Computed values

r2SCAN+rVV10 gives Rb2Pd (Fm-3m) a density of 3.61 g/cm3 and an E_coh per atom of 1.88 eV atom⁻¹. r²SCAN predicts that HfOs (Pm-3m) has a density of 17.93 g/cm3, an E_coh per atom of 8.01 eV atom⁻¹ and a Fermi-level density of states of 0.13 per eV per atom. r²SCAN gives CaPd3B (Pm-3m) a density of 7.88 g/cm3, a formation energy with respect to competing phases of 91 meV atom⁻¹, an E_coh per atom of 4.67 eV atom⁻¹ and a Fermi-level density of states of 0.78 per eV per atom. r²SCAN predicts that La6ScTl (Fm-3m) has a density of 6.77 g/cm3, an E_coh per atom of 3.83 eV atom⁻¹ and a Fermi-level density of states of 1.373 per eV per atom. r²SCAN gives ReAl3B8 (R-3m) a density of 5.72 g/cm3 and a Fermi-level density of states of 0.20 per eV per atom. r²SCAN gives CsKLiGaF6 (P42/mmc) a density of 4.28 g/cm3 and an E_coh per atom of 4.18 eV atom⁻¹. r²SCAN gives Rb2ZrTe2Se (Cmc21) a density of 4.00 g/cm3, a formation energy with respect to competing phases of 20 meV atom⁻¹ and an E_coh per atom of 3.71 eV atom⁻¹. r2SCAN+D4 gives ZrNCl (R-3m) a density of 4.45 g/cm3 and a formation energy with respect to competing phases of -189 meV atom⁻¹. r²SCAN predicts that NaV2ReO9 (P4/n) has a density of 3.77 g/cm3, a formation energy with respect to competing phases of 72 meV atom⁻¹ and an E_coh per atom of 5.52 eV atom⁻¹. r2SCAN+D4 gives HgIBr (P42mc) a density of 6.06 g/cm3 and a formation energy with respect to competing phases of 24 meV atom⁻¹. GGA-PBE predicts that SrAuSb (P-6m2) has a density of 7.67 g/cm3, a formation energy with respect to competing phases of 34 meV atom⁻¹, an E_coh per atom of 3.31 eV atom⁻¹ and a Fermi-level density of states of 0.25 per eV per atom. r2SCAN+rVV10 gives CrB-type ScSi a density of 3.37 g/cm3, a formation energy with respect to competing phases of -78 meV atom⁻¹, an E_coh per atom of 5.41 eV atom⁻¹ and a Fermi-level density of states of 0.48 per eV per atom. Measurements on it find a density of 3.363 g/cm³ (X-ray). r2SCAN+rVV10 predicts that CsRb2Ag3As2 (R-3m) has a density of 5.41 g/cm3, a formation energy with respect to competing phases of -16 meV atom⁻¹ and an E_coh per atom of 2.70 eV atom⁻¹. r²SCAN predicts that BaNi2Si (P63/mmc) has a density of 5.95 g/cm3, a formation energy with respect to competing phases of 30 meV atom⁻¹, an E_coh per atom of 4.44 eV atom⁻¹ and a Fermi-level density of states of 0.70 per eV per atom. r²SCAN gives PdSe2 (Pnnm) a density of 7.03 g/cm3, a formation energy with respect to competing phases of 51 meV atom⁻¹, an E_coh per atom of 3.33 eV atom⁻¹ and a Fermi-level density of states of 0.58 per eV per atom. Experimentally, PdSe2 (distorted pyrite-type orthorhombic, Pbca) has a density of 6.77 g/cm³. r2SCAN+rVV10 predicts that Tl4(HAsO4)2·H2O (C2) has a density of 6.41 g/cm3, a formation energy with respect to competing phases of 43 meV atom⁻¹ and an E_coh per atom of 3.80 eV atom⁻¹. r2SCAN+rVV10 predicts that Pt2AgH (P-3m1) has a density of 16.73 g/cm3, an E_coh per atom of 4.36 eV atom⁻¹ and a Fermi-level density of states of 0.356 per eV per atom. r2SCAN+rVV10 predicts that Cs2LiAlBr6 (Fm-3m) has a density of 4.38 g/cm3, a formation energy with respect to competing phases of 27 meV atom⁻¹ and an E_coh per atom of 3.29 eV atom⁻¹. r²SCAN predicts that NaLaNb4O12 (Pmm2) has a density of 5.01 g/cm3 and an E_coh per atom of 6.63 eV atom⁻¹. GGA-PBEsol predicts that Ta4PTe4 (P4/mcc) has a density of 8.08 g/cm3 and a Fermi-level density of states of 0.32 per eV per atom. r²SCAN predicts that CaHg3 (Pm-3m) has a density of 10.66 g/cm3, a formation energy with respect to competing phases of 30 meV atom⁻¹, an E_coh per atom of 1.27 eV atom⁻¹ and a Fermi-level density of states of 0.48 per eV per atom. r²SCAN gives NaBi2H2I (P-3m1) a density of 5.53 g/cm3, a formation energy with respect to competing phases of 396 meV atom⁻¹, an E_coh per atom of 2.03 eV atom⁻¹ and a Fermi-level density of states of 0.02 per eV per atom. r2SCAN+rVV10 gives NaMn2AuAs2 (I4mm) a density of 5.95 g/cm3, a formation energy with respect to competing phases of 67 meV atom⁻¹ and an E_coh per atom of 3.42 eV atom⁻¹. r2SCAN+D4 predicts that Bi2ZnO3Cl2 (Pnma) has a density of 6.45 g/cm3 and a formation energy with respect to competing phases of 101 meV atom⁻¹.